Relaxed structures from a DFT study of In on Si's site at the Si core of the basal 90° Shockley partial in SiC (P63mc)

They can include metastable forms and reference structures, such as a clean host or a free molecule. Learned potentials proposed many of the starting structures, and made any amorphous part.

The defect in the dipole's cell (C448InSi447, net moment 1 μB), relaxed in r2SCAN:
896
Lattice="19.5304 -20.1947 -1.4829 17.7455 20.1947 1.5496 0 0 12.3107" pbc="T T T"
C 7.012 -2.977 -0.083
Si 5.333 -2.252 -0.098
C 19.096 -17.971 -0.007
Si 20.896 -17.347 -0.018
C 20.98 -15.453 0.001
C 15.687 -15.426 0.012
Si 17.461 -14.803 0.01
Si 22.774 -14.829 0.003
C 17.499 -12.91 0.024
C 22.814 -12.924 0.024
Si 15.737 -12.276 0.028
Si 21.041 -12.288 0.024
Si 26.389 -12.319 0.045
C 10.43 -10.413 0.031
C 15.737 -10.397 0.04
C 21.053 -10.393 0.038
C 26.4 -10.402 0.049
Si 13.964 -9.779 0.04
Si 19.273 -9.762 0.042
Si 24.621 -9.751 0.044
C 8.65 -7.947 0.007
Si 10.422 -7.354 0.04
C 31.823 -5.329 0.049
Si 6.936 -4.85 -0.031
Si 28.19 -4.591 0.046
C 33.746 -2.818 0.025
C 28.187 -2.614 0.031
Si 31.982 -2.16 0.028
C 13.943 -7.9 0.053
C 19.253 -7.867 0.055
C 24.621 -7.834 0.053
C 29.98 -7.84 0.06
Si 15.699 -7.259 0.059
Si 21.025 -7.235 0.056
Si 26.403 -7.18 0.052
C 10.414 -5.506 0.062
C 15.648 -5.376 0.078
C 20.973 -5.347 0.067
C 26.391 -5.254 0.056
Si 12.142 -4.818 0.082
Si 17.396 -4.728 0.076
Si 22.744 -4.704 0.071
C 12.085 -2.933 0.126
C 17.279 -2.836 0.091
C 22.631 -2.827 0.081
Si 15.483 -2.219 0.109
Si 20.802 -2.189 0.079
Si 26.239 -2.077 0.087
C 15.252 -0.335 0.133
C 20.567 -0.304 0.085
Si 18.766 0.322 0.094
Si 24.03 0.364 0.148
Si 10.322 -2.407 0.154
C 25.836 -0.226 0.189
Si 13.427 0.277 0.187
C 9.896 -0.574 0.45
C 8.309 -0.558 1.102
Si 7.891 -2.39 1.443
C 2.928 -0.318 1.429
Si 4.757 0.293 1.375
C 4.935 2.183 1.438
Si 6.776 2.766 1.442
Si 18.237 -17.335 1.535
C 23.654 -15.473 1.537
C 18.324 -15.444 1.546
Si 20.107 -14.814 1.544
Si 7.769 -7.346 1.539
C 7.781 -5.491 1.522
C 4.437 -2.873 1.454
Si 2.713 -2.213 1.462
C 34.865 -0.293 1.55
C 29.609 -0.19 1.461
Si 36.675 0.332 1.537
Si 31.399 0.385 1.519
C 6.818 4.674 1.496
Si 10.433 10.428 1.547
C 15.802 12.308 1.538
C 21.1 12.288 1.536
Si 17.586 12.932 1.534
Si 22.873 12.891 1.537
Si 12.248 12.964 1.539
C 17.646 14.825 1.517
C 22.909 14.767 1.515
Si 14.107 15.478 1.522
Si 19.436 15.453 1.509
C 19.554 17.35 1.482
Si 17.811 17.995 1.491
Si 14.829 -14.779 1.553
C 14.856 -12.896 1.564
C 20.15 -12.916 1.561
C 25.487 -12.949 1.577
Si 13.091 -12.272 1.567
Si 18.382 -12.285 1.565
Si 23.712 -12.298 1.568
C 13.089 -10.406 1.576
C 18.389 -10.397 1.578
C 23.726 -10.393 1.58
Si 11.314 -9.805 1.572
Si 16.615 -9.766 1.581
Si 21.943 -9.759 1.581
Si 27.293 -9.752 1.59
C 11.304 -7.944 1.579
C 16.59 -7.876 1.595
C 21.93 -7.856 1.593
C 27.299 -7.822 1.592
Si 13.056 -7.297 1.594
Si 18.355 -7.245 1.597
Si 23.71 -7.218 1.595
Si 29.083 -7.179 1.593
C 13.022 -5.424 1.617
C 18.298 -5.357 1.612
C 23.67 -5.324 1.605
C 29.097 -5.243 1.588
Si 9.544 -4.915 1.602
Si 14.756 -4.752 1.621
Si 20.058 -4.717 1.608
Si 25.446 -4.655 1.6
Si 30.928 -4.666 1.581
C 14.654 -2.86 1.648
C 19.936 -2.824 1.617
C 25.347 -2.758 1.608
C 30.999 -2.764 1.566
Si 18.127 -2.202 1.629
Si 23.476 -2.163 1.617
Si 34.669 -2.188 1.559
Si 29.207 -2.054 1.552
C 17.91 -0.317 1.636
C 23.179 -0.286 1.65
Si 21.393 0.337 1.625
C 10.509 2.084 1.646
C 15.935 2.201 1.634
C 21.239 2.232 1.613
C 31.585 2.273 1.552
C 26.425 2.393 1.607
Si 12.303 2.767 1.64
Si 17.698 2.837 1.617
Si 22.974 2.885 1.605
Si 33.357 2.88 1.552
Si 28.165 3.026 1.563
C 12.236 4.67 1.599
C 17.611 4.727 1.596
C 22.914 4.771 1.591
C 28.176 4.873 1.566
Si 8.626 5.284 1.56
Si 14.02 5.329 1.595
Si 19.375 5.368 1.589
Si 24.657 5.44 1.585
Si 29.947 5.453 1.566
C 8.636 7.215 1.554
C 13.992 7.236 1.574
C 19.337 7.262 1.574
C 24.641 7.309 1.576
C 29.954 7.321 1.575
Si 12.205 7.859 1.568
Si 17.557 7.88 1.572
Si 22.866 7.905 1.574
Si 28.179 7.924 1.576
C 12.209 9.771 1.552
C 17.551 9.772 1.556
C 22.857 9.775 1.561
Si 15.777 10.405 1.552
Si 21.089 10.402 1.554
Si 26.399 10.385 1.568
C 9.559 -3.086 1.665
Si 12.87 -2.26 1.674
Si 16.102 0.308 1.661
C 12.576 -0.378 1.754
Si 26.596 0.541 1.789
Si 10.705 0.185 1.888
Si 7.491 0.207 2.75
C 5.618 -0.359 2.884
Si 6.936 -4.85 3.047
C 7.012 -2.977 2.995
Si 5.334 -2.252 2.98
Si 2.068 0.321 2.978
Si 28.756 0.549 2.958
C 7.683 2.104 2.97
C 2.236 2.212 2.998
Si 4.052 2.825 2.986
Si 5.928 5.33 3.036
Si 22.071 15.425 3.046
C 16.895 17.363 3.036
C 19.094 -17.972 3.07
Si 20.895 -17.347 3.06
C 20.979 -15.453 3.079
C 15.683 -15.428 3.09
Si 17.458 -14.804 3.088
Si 22.773 -14.829 3.08
C 17.498 -12.911 3.101
C 22.813 -12.924 3.102
Si 15.736 -12.277 3.104
Si 21.04 -12.29 3.103
Si 26.389 -12.319 3.122
C 10.43 -10.414 3.108
C 15.737 -10.398 3.117
C 21.052 -10.395 3.117
C 26.401 -10.401 3.126
Si 13.964 -9.779 3.117
Si 19.273 -9.763 3.12
Si 24.621 -9.754 3.122
C 8.65 -7.948 3.084
C 13.943 -7.901 3.131
C 19.251 -7.867 3.133
C 24.619 -7.84 3.131
C 29.975 -7.831 3.132
Si 10.423 -7.354 3.117
Si 15.699 -7.259 3.137
Si 21.024 -7.236 3.134
Si 26.401 -7.185 3.132
C 10.415 -5.506 3.139
C 20.969 -5.345 3.146
C 26.385 -5.264 3.137
C 31.814 -5.32 3.121
Si 22.739 -4.703 3.144
Si 28.177 -4.58 3.122
C 33.728 -2.81 3.1
C 28.158 -2.599 3.107
Si 31.954 -2.153 3.102
C 32.187 -0.261 3.085
Si 34.008 0.349 3.086
C 34.195 2.237 3.091
C 23.851 2.266 3.147
C 28.999 2.393 3.09
Si 9.544 2.69 3.138
Si 20.346 2.855 3.148
Si 30.758 2.94 3.092
Si 25.555 2.977 3.135
C 9.527 4.623 3.117
C 14.934 4.709 3.139
C 20.27 4.742 3.131
C 25.54 4.836 3.125
C 30.808 4.813 3.102
Si 11.32 5.293 3.129
Si 16.708 5.353 3.132
Si 22.024 5.39 3.126
Si 27.298 5.465 3.112
C 11.31 7.216 3.108
C 16.67 7.252 3.113
C 21.993 7.276 3.113
C 27.294 7.327 3.114
Si 9.531 7.86 3.094
Si 14.885 7.87 3.11
Si 20.217 7.888 3.11
Si 25.519 7.918 3.113
C 9.538 9.782 3.084
C 14.883 9.77 3.094
C 20.207 9.772 3.096
C 25.513 9.778 3.106
Si 13.107 10.411 3.09
Si 18.438 10.405 3.092
Si 23.739 10.393 3.097
C 13.13 12.323 3.079
C 18.459 12.301 3.075
C 23.741 12.265 3.08
Si 14.923 12.941 3.075
Si 20.235 12.921 3.072
C 14.979 14.838 3.063
C 20.29 14.81 3.052
Si 16.781 15.465 3.054
C 15.648 -5.376 3.156
Si 12.142 -4.818 3.16
Si 17.396 -4.728 3.155
C 12.086 -2.933 3.204
C 17.28 -2.836 3.17
C 22.614 -2.812 3.152
Si 10.322 -2.407 3.232
Si 15.484 -2.219 3.188
Si 20.786 -2.189 3.158
Si 26.197 -2.088 3.151
C 15.252 -0.334 3.213
C 20.545 -0.306 3.161
C 25.722 -0.245 3.208
Si 18.752 0.322 3.172
Si 23.966 0.368 3.174
C 13.244 2.169 3.191
C 18.596 2.216 3.159
Si 15.018 2.817 3.171
Si 13.426 0.277 3.265
C 9.897 -0.574 3.528
C 8.309 -0.558 4.179
C 4.437 -2.874 4.531
Si 7.891 -2.39 4.52
Si 2.713 -2.213 4.539
C 2.928 -0.318 4.505
Si 4.757 0.292 4.452
C 4.935 2.183 4.515
Si 6.776 2.766 4.519
Si 18.235 -17.336 4.612
C 23.654 -15.473 4.615
C 18.322 -15.444 4.624
Si 14.831 -14.777 4.631
Si 20.106 -14.815 4.622
C 14.857 -12.896 4.641
C 20.149 -12.916 4.639
Si 13.092 -12.273 4.643
Si 18.381 -12.286 4.643
Si 23.712 -12.299 4.646
Si 11.315 -9.803 4.648
Si 7.769 -7.346 4.616
C 7.781 -5.491 4.6
C 30.981 -2.753 4.643
Si 34.666 -2.187 4.632
Si 29.175 -2.051 4.643
C 34.86 -0.293 4.62
C 29.486 -0.173 4.606
Si 36.672 0.332 4.611
Si 31.343 0.395 4.621
C 31.57 2.275 4.633
Si 33.348 2.878 4.63
Si 28.167 3.003 4.643
C 6.818 4.674 4.573
C 28.174 4.857 4.648
Si 8.626 5.283 4.638
Si 29.944 5.446 4.645
C 8.636 7.214 4.632
Si 12.204 7.859 4.645
Si 17.557 7.88 4.649
Si 22.866 7.905 4.648
C 12.207 9.773 4.629
C 17.551 9.772 4.633
C 22.857 9.775 4.636
Si 10.431 10.432 4.622
Si 15.777 10.405 4.63
Si 21.089 10.402 4.632
Si 26.399 10.385 4.644
C 15.803 12.308 4.615
C 21.101 12.288 4.614
Si 17.586 12.932 4.611
Si 22.873 12.891 4.614
Si 12.244 12.97 4.614
C 17.646 14.825 4.594
C 22.91 14.767 4.592
Si 14.099 15.484 4.597
Si 19.436 15.453 4.586
C 19.554 17.351 4.559
Si 17.81 17.995 4.568
C 18 19.891 4.553
C 25.487 -12.949 4.654
C 13.089 -10.406 4.653
C 18.389 -10.397 4.656
C 23.726 -10.394 4.659
Si 16.614 -9.767 4.659
Si 21.943 -9.759 4.659
Si 27.292 -9.753 4.668
C 11.305 -7.942 4.656
C 16.59 -7.877 4.673
C 21.93 -7.857 4.671
C 27.298 -7.823 4.671
Si 13.057 -7.297 4.671
Si 18.354 -7.245 4.675
Si 23.709 -7.219 4.67
Si 29.082 -7.178 4.668
C 13.022 -5.423 4.694
C 18.298 -5.357 4.69
C 23.668 -5.325 4.678
C 29.093 -5.24 4.661
Si 9.544 -4.916 4.679
Si 14.756 -4.752 4.7
Si 20.058 -4.717 4.689
Si 25.444 -4.659 4.679
Si 30.921 -4.661 4.656
C 9.559 -3.086 4.743
C 14.654 -2.859 4.727
C 19.936 -2.824 4.701
C 25.339 -2.764 4.688
Si 18.127 -2.201 4.71
Si 23.466 -2.163 4.69
C 17.909 -0.316 4.719
C 23.147 -0.288 4.678
Si 16.101 0.308 4.742
Si 21.374 0.336 4.699
Si 26.485 0.526 4.701
C 10.509 2.084 4.724
C 15.934 2.201 4.713
C 21.234 2.233 4.687
C 26.422 2.379 4.672
Si 12.303 2.767 4.719
Si 17.697 2.838 4.698
Si 22.968 2.887 4.681
C 12.236 4.67 4.677
C 17.611 4.727 4.674
C 22.912 4.772 4.665
Si 14.02 5.329 4.673
Si 19.375 5.368 4.668
Si 24.655 5.442 4.66
C 13.992 7.237 4.652
C 19.337 7.262 4.651
C 24.64 7.31 4.652
C 29.952 7.317 4.653
Si 28.179 7.922 4.653
Si 12.87 -2.26 4.752
C 12.577 -0.378 4.833
Si 10.705 0.185 4.966
Si 7.491 0.207 5.828
C 5.618 -0.359 5.961
C 7.683 2.104 6.048
C 19.097 -17.972 6.146
Si 20.897 -17.347 6.136
Si 6.936 -4.85 6.124
C 7.012 -2.977 6.072
Si 5.334 -2.252 6.057
Si 2.069 0.32 6.053
C 2.236 2.212 6.075
Si 4.052 2.825 6.063
Si 5.928 5.329 6.114
Si 14.922 12.942 6.15
Si 20.235 12.921 6.149
C 14.978 14.839 6.135
C 20.29 14.81 6.129
Si 22.071 15.425 6.123
Si 16.78 15.465 6.13
C 16.893 17.364 6.11
C 20.98 -15.453 6.156
C 15.683 -15.43 6.169
Si 17.458 -14.805 6.167
Si 22.774 -14.829 6.158
C 17.497 -12.911 6.18
C 22.814 -12.924 6.18
Si 15.734 -12.28 6.183
Si 21.041 -12.288 6.181
Si 26.389 -12.319 6.2
C 10.431 -10.409 6.183
C 15.736 -10.4 6.196
C 21.053 -10.393 6.196
C 26.4 -10.402 6.204
Si 13.964 -9.779 6.195
Si 19.273 -9.763 6.198
Si 24.621 -9.752 6.201
C 8.65 -7.947 6.161
C 13.943 -7.9 6.208
C 19.252 -7.867 6.211
C 24.619 -7.835 6.209
C 29.979 -7.839 6.203
Si 10.423 -7.354 6.194
Si 15.699 -7.259 6.215
Si 21.025 -7.235 6.212
Si 26.402 -7.182 6.213
C 10.415 -5.506 6.217
C 15.648 -5.375 6.234
C 20.972 -5.347 6.225
C 26.387 -5.257 6.218
C 31.819 -5.325 6.19
Si 12.142 -4.818 6.237
Si 17.397 -4.728 6.234
Si 22.743 -4.705 6.219
Si 28.183 -4.59 6.203
C 22.627 -2.828 6.227
C 33.735 -2.813 6.173
C 28.171 -2.61 6.197
Si 20.798 -2.187 6.24
Si 31.965 -2.158 6.171
Si 26.213 -2.088 6.214
C 20.552 -0.303 6.246
C 32.195 -0.266 6.154
C 25.728 -0.247 6.212
Si 34.012 0.347 6.157
Si 23.961 0.361 6.196
Si 28.775 0.564 6.241
C 18.601 2.217 6.238
C 34.191 2.235 6.168
C 23.849 2.266 6.215
C 29.011 2.408 6.186
Si 9.544 2.69 6.215
Si 15.019 2.817 6.25
Si 20.353 2.854 6.229
Si 30.763 2.946 6.176
Si 25.546 2.986 6.202
C 9.527 4.623 6.194
C 14.935 4.709 6.217
C 20.272 4.744 6.208
C 25.539 4.843 6.196
C 30.812 4.817 6.183
Si 11.32 5.293 6.207
Si 16.709 5.353 6.211
Si 22.022 5.404 6.198
Si 27.299 5.465 6.189
C 11.31 7.216 6.186
C 16.671 7.252 6.191
C 21.991 7.286 6.186
C 27.296 7.327 6.192
Si 9.53 7.86 6.171
Si 14.885 7.87 6.188
Si 20.216 7.891 6.187
Si 25.52 7.919 6.19
C 9.537 9.782 6.159
C 14.883 9.77 6.171
C 20.206 9.774 6.173
C 25.513 9.779 6.183
Si 13.107 10.411 6.165
Si 18.438 10.406 6.169
Si 23.739 10.392 6.174
C 13.131 12.323 6.152
C 18.459 12.302 6.152
C 23.741 12.264 6.158
C 12.085 -2.933 6.282
C 17.281 -2.835 6.251
Si 10.322 -2.407 6.31
Si 15.484 -2.219 6.267
C 15.254 -0.334 6.293
Si 13.427 0.277 6.345
Si 18.759 0.322 6.255
C 13.244 2.169 6.269
C 9.897 -0.574 6.606
C 8.309 -0.558 7.257
Si 4.757 0.292 7.529
Si 26.704 0.594 7.522
C 4.437 -2.874 7.609
Si 7.891 -2.39 7.598
Si 2.713 -2.213 7.617
C 2.928 -0.318 7.582
C 4.935 2.183 7.593
Si 6.776 2.766 7.596
C 19.554 17.35 7.635
Si 17.81 17.995 7.643
C 18.001 19.891 7.626
Si 18.242 -17.335 7.689
C 23.655 -15.473 7.692
C 18.325 -15.444 7.701
Si 14.823 -14.789 7.71
Si 20.108 -14.814 7.699
C 14.852 -12.903 7.72
C 20.15 -12.915 7.717
C 25.488 -12.949 7.732
Si 13.091 -12.27 7.722
Si 18.382 -12.285 7.72
Si 23.712 -12.298 7.724
C 13.089 -10.405 7.731
C 18.389 -10.396 7.734
C 23.727 -10.392 7.736
Si 11.315 -9.803 7.727
Si 16.615 -9.766 7.736
Si 21.946 -9.754 7.736
Si 27.293 -9.755 7.745
C 11.304 -7.942 7.734
C 21.936 -7.849 7.749
C 27.302 -7.827 7.747
Si 7.768 -7.346 7.694
Si 13.056 -7.297 7.749
Si 29.09 -7.193 7.74
C 7.781 -5.491 7.678
C 29.113 -5.271 7.729
Si 30.94 -4.682 7.731
C 31.025 -2.781 7.715
Si 34.671 -2.189 7.708
Si 29.244 -2.101 7.719
C 23.164 -0.345 7.656
C 34.873 -0.295 7.689
C 29.622 -0.227 7.722
Si 36.678 0.331 7.684
Si 31.409 0.375 7.714
C 31.573 2.265 7.715
C 26.419 2.411 7.73
Si 33.351 2.877 7.712
Si 28.16 3.027 7.719
C 6.818 4.674 7.651
C 22.911 4.801 7.729
C 28.18 4.873 7.732
Si 8.626 5.283 7.715
Si 19.379 5.368 7.746
Si 24.662 5.448 7.739
Si 29.947 5.451 7.723
C 8.636 7.215 7.709
C 13.992 7.236 7.729
C 19.339 7.262 7.729
C 24.644 7.316 7.73
C 29.955 7.32 7.731
Si 12.205 7.859 7.722
Si 17.559 7.88 7.727
Si 22.867 7.904 7.726
Si 28.183 7.929 7.729
C 12.209 9.771 7.706
C 17.551 9.772 7.711
C 22.857 9.775 7.715
Si 10.433 10.428 7.696
Si 15.777 10.405 7.707
Si 21.089 10.402 7.709
Si 26.399 10.386 7.722
C 15.802 12.308 7.691
C 21.101 12.288 7.691
Si 17.586 12.932 7.688
Si 22.873 12.891 7.692
Si 12.246 12.965 7.686
C 17.646 14.825 7.67
C 22.91 14.767 7.67
Si 14.102 15.481 7.671
Si 19.436 15.453 7.663
C 16.591 -7.876 7.751
Si 18.356 -7.243 7.753
Si 23.717 -7.206 7.75
C 13.022 -5.424 7.772
C 18.301 -5.356 7.768
C 23.683 -5.301 7.76
Si 9.544 -4.916 7.757
Si 14.756 -4.752 7.777
Si 20.061 -4.714 7.767
Si 25.469 -4.631 7.77
C 9.558 -3.086 7.82
C 14.653 -2.86 7.805
C 19.942 -2.821 7.781
C 25.409 -2.703 7.8
Si 12.869 -2.26 7.83
Si 18.131 -2.201 7.789
Si 23.493 -2.161 7.762
C 17.92 -0.316 7.802
Si 16.107 0.308 7.822
Si 21.422 0.336 7.777
C 10.509 2.084 7.801
C 15.938 2.202 7.792
C 21.253 2.235 7.766
Si 12.303 2.767 7.796
Si 17.701 2.837 7.777
Si 22.979 2.923 7.754
C 12.236 4.67 7.754
C 17.614 4.727 7.753
Si 14.021 5.329 7.751
C 12.576 -0.378 7.911
Si 10.705 0.185 8.044
Si 7.491 0.207 8.905
C 5.617 -0.359 9.039
Si 5.333 -2.252 9.135
Si 2.07 0.32 9.132
C 7.683 2.104 9.125
Si 4.053 2.825 9.141
C 19.1 -17.972 9.225
Si 20.898 -17.347 9.215
C 20.981 -15.453 9.234
C 15.685 -15.429 9.245
Si 17.46 -14.804 9.242
Si 22.774 -14.829 9.236
C 8.65 -7.946 9.24
Si 6.936 -4.85 9.202
C 7.012 -2.977 9.15
C 32.26 -0.275 9.233
Si 34.046 0.343 9.236
Si 28.819 0.444 9.243
C 2.237 2.212 9.152
C 34.203 2.234 9.244
Si 5.929 5.33 9.191
Si 9.531 7.86 9.248
C 9.539 9.781 9.237
C 14.884 9.769 9.248
Si 13.107 10.41 9.243
Si 18.438 10.406 9.247
C 13.13 12.322 9.229
C 18.458 12.302 9.229
C 23.74 12.265 9.236
Si 14.922 12.94 9.227
Si 20.235 12.921 9.227
C 14.979 14.837 9.212
C 20.29 14.81 9.206
Si 22.071 15.425 9.2
Si 16.781 15.464 9.207
C 16.896 17.362 9.187
C 17.498 -12.911 9.256
C 22.814 -12.923 9.258
Si 15.735 -12.279 9.259
Si 21.042 -12.287 9.258
Si 26.389 -12.319 9.278
C 10.431 -10.408 9.265
C 15.736 -10.399 9.271
C 21.054 -10.391 9.272
C 26.401 -10.402 9.282
Si 13.964 -9.778 9.273
Si 19.275 -9.76 9.275
Si 24.622 -9.75 9.278
C 13.943 -7.9 9.286
C 19.256 -7.864 9.289
C 24.623 -7.833 9.287
C 29.979 -7.839 9.286
Si 10.422 -7.354 9.273
Si 15.699 -7.259 9.292
Si 21.029 -7.229 9.29
Si 26.407 -7.185 9.288
C 10.414 -5.506 9.295
C 15.648 -5.376 9.311
C 20.979 -5.338 9.302
C 26.41 -5.264 9.293
C 31.823 -5.331 9.274
Si 12.141 -4.818 9.315
Si 17.397 -4.728 9.31
Si 22.749 -4.685 9.302
Si 28.231 -4.64 9.28
C 17.28 -2.836 9.327
C 22.639 -2.794 9.313
C 33.748 -2.821 9.254
C 28.289 -2.727 9.271
Si 15.484 -2.219 9.344
Si 20.808 -2.183 9.317
Si 31.986 -2.165 9.255
Si 26.47 -2.1 9.298
C 20.593 -0.299 9.328
C 26.812 -0.19 9.31
Si 18.78 0.324 9.334
In 24.287 0.392 9.313
C 13.244 2.169 9.347
C 18.609 2.217 9.316
C 28.952 2.323 9.261
C 23.865 2.483 9.297
Si 9.543 2.69 9.293
Si 15.019 2.817 9.326
Si 20.364 2.852 9.306
Si 30.739 2.912 9.254
Si 25.58 3.025 9.293
C 9.527 4.624 9.272
C 14.935 4.709 9.294
C 20.277 4.742 9.287
C 30.794 4.793 9.261
C 25.572 4.876 9.279
Si 11.32 5.293 9.284
Si 16.71 5.353 9.288
Si 22.029 5.398 9.283
Si 27.312 5.495 9.268
C 11.311 7.216 9.263
C 16.672 7.252 9.269
C 21.995 7.282 9.269
C 27.303 7.348 9.269
Si 14.885 7.87 9.265
Si 20.219 7.89 9.266
Si 25.522 7.924 9.268
C 20.207 9.773 9.251
C 25.513 9.782 9.261
Si 23.738 10.393 9.253
C 12.085 -2.933 9.359
Si 10.321 -2.407 9.387
C 15.253 -0.335 9.369
Si 13.427 0.277 9.421
C 9.896 -0.574 9.683
C 8.308 -0.558 10.335
Si 4.756 0.293 10.608
C 4.437 -2.873 10.687
Si 7.891 -2.39 10.676
Si 2.712 -2.213 10.695
C 2.927 -0.318 10.661
C 29.664 -0.232 10.728
C 4.935 2.183 10.671
Si 6.776 2.766 10.674
C 6.818 4.674 10.729
C 17.646 14.824 10.749
C 22.909 14.767 10.748
Si 19.436 15.453 10.741
C 19.555 17.35 10.713
Si 17.811 17.994 10.722
C 18.002 19.89 10.704
Si 18.241 -17.334 10.766
C 23.655 -15.473 10.77
C 18.325 -15.443 10.778
Si 14.835 -14.774 10.787
Si 20.108 -14.813 10.776
C 14.859 -12.893 10.798
C 20.15 -12.915 10.793
C 25.488 -12.949 10.81
Si 13.093 -12.27 10.8
Si 18.382 -12.284 10.797
Si 23.712 -12.297 10.801
C 13.089 -10.405 10.809
C 18.389 -10.396 10.81
C 23.727 -10.392 10.813
Si 11.315 -9.803 10.806
Si 16.615 -9.766 10.813
Si 21.946 -9.754 10.814
Si 27.293 -9.754 10.824
C 11.304 -7.942 10.813
C 16.591 -7.876 10.828
C 21.937 -7.848 10.826
C 27.302 -7.827 10.827
Si 7.768 -7.346 10.772
Si 13.056 -7.297 10.827
Si 18.356 -7.243 10.83
Si 23.718 -7.204 10.826
Si 29.091 -7.194 10.831
C 7.781 -5.491 10.755
C 13.022 -5.424 10.85
C 18.3 -5.356 10.845
C 23.687 -5.299 10.835
C 29.116 -5.272 10.831
Si 9.544 -4.916 10.835
Si 20.061 -4.714 10.843
Si 30.943 -4.684 10.817
Si 25.473 -4.625 10.823
C 31.034 -2.784 10.807
C 25.42 -2.691 10.812
Si 34.676 -2.19 10.79
Si 29.257 -2.103 10.803
C 34.885 -0.296 10.777
Si 36.684 0.331 10.767
Si 31.437 0.374 10.762
C 21.26 2.234 10.846
C 31.58 2.266 10.785
Si 22.986 2.92 10.845
Si 33.357 2.878 10.783
Si 28.162 3.031 10.809
C 12.236 4.67 10.832
C 17.614 4.727 10.829
C 22.912 4.8 10.838
C 28.181 4.876 10.8
Si 8.626 5.284 10.793
Si 14.02 5.329 10.828
Si 19.379 5.368 10.823
Si 24.663 5.448 10.818
Si 29.948 5.453 10.803
C 8.636 7.215 10.787
C 13.993 7.237 10.807
C 19.339 7.262 10.807
C 24.644 7.316 10.809
C 29.956 7.322 10.809
Si 12.205 7.859 10.8
Si 17.559 7.88 10.805
Si 22.867 7.904 10.807
Si 28.183 7.932 10.81
C 12.209 9.771 10.784
C 17.551 9.772 10.789
C 22.857 9.775 10.794
Si 10.433 10.428 10.777
Si 15.777 10.405 10.785
Si 21.088 10.402 10.787
Si 26.399 10.387 10.801
C 15.801 12.308 10.769
C 21.1 12.288 10.769
Si 17.585 12.932 10.766
Si 22.872 12.891 10.77
Si 12.248 12.961 10.768
Si 14.108 15.476 10.752
Si 14.755 -4.752 10.855
C 9.558 -3.086 10.898
C 14.653 -2.86 10.881
C 19.941 -2.822 10.852
Si 12.869 -2.26 10.907
Si 18.131 -2.201 10.863
Si 23.506 -2.161 10.861
C 17.92 -0.317 10.871
Si 16.107 0.308 10.895
Si 21.447 0.337 10.867
C 10.508 2.084 10.879
C 15.938 2.201 10.868
C 26.426 2.404 10.852
Si 12.303 2.767 10.874
Si 17.702 2.837 10.851
C 12.576 -0.378 10.988
C 23.21 -0.342 10.998
Si 10.705 0.185 11.121
Si 26.748 0.592 11.112
Si 7.491 0.207 11.983
C 5.617 -0.359 12.117
Si 2.069 0.321 12.212
Si 28.863 0.568 12.199
C 7.683 2.104 12.203
C 2.237 2.212 12.231
Si 4.053 2.825 12.219
C 32.244 -0.271 12.308
Si 34.037 0.345 12.314
C 34.201 2.236 12.321
C 29.025 2.418 12.33
Si 30.776 2.954 12.33
C 9.527 4.624 12.35
C 30.817 4.823 12.337
Si 5.929 5.33 12.269
Si 27.298 5.473 12.344
C 11.311 7.216 12.341
C 16.671 7.252 12.346
C 27.295 7.332 12.345
Si 9.531 7.86 12.327
Si 14.885 7.87 12.343
Si 20.217 7.891 12.345
Si 25.519 7.921 12.347
C 9.539 9.781 12.317
C 14.884 9.769 12.327
C 20.206 9.774 12.329
C 25.512 9.78 12.34
Si 13.107 10.41 12.322
Si 18.437 10.406 12.325
Si 23.738 10.393 12.331
C 13.13 12.321 12.31
C 18.458 12.302 12.308
C 23.741 12.265 12.313
Si 14.923 12.939 12.307
Si 20.235 12.921 12.305
C 14.981 14.836 12.294
C 20.29 14.81 12.285
Si 22.071 15.425 12.278
Si 16.782 15.463 12.286
C 16.9 17.36 12.267
C 13.244 2.169 12.424
C 18.604 2.216 12.391
C 23.86 2.265 12.386
Si 9.543 2.69 12.371
Si 15.018 2.817 12.403
Si 20.357 2.853 12.38
Si 25.555 2.981 12.386
C 14.935 4.709 12.371
C 20.273 4.743 12.365
C 25.542 4.841 12.36
Si 11.32 5.293 12.362
Si 16.709 5.353 12.364
Si 22.023 5.403 12.365
C 21.992 7.285 12.351
C 18.002 19.891 13.788
